At the PBEsol on HSE06 geometries level, a Si dangling bond (backed by three Si) (charge -1; 0.6 Å into the Si from the interface; nearest its centre are Si at 0.0 Å, Si at 2.4 Å and Si at 2.4 Å) in a stack of model 3 of the SiO2/Si(001) interface (remark: atoms' shifts narrowly missed their lab check; one small model of the interface) shows a defect-induced Si 2p BE shift without final-state effects (mean of 2 atoms 3.7 Å from the defect center, lower signed value of the 2 site types there) of -0.41 eV, a defect-induced Si 2p BE shift without final-state effects (one atom 3.7 Å from the defect center, higher signed value of the 2 site types there) of -0.27 eV, a change in initial-state Si 2p binding energy caused by the defect at one atom 3.9 Å from its centre of -0.37 eV, a change in initial-state O 1s binding energy caused by the defect at one atom 3.9 Å from its centre of -0.31 eV, an average initial-state Si 2p BE shift due to the defect for 3 atoms 4.0 Å from its center of -0.38 eV and a change in initial-state O 1s binding energy caused by the defect at one atom 4.0 Å from its centre of -0.28 eV.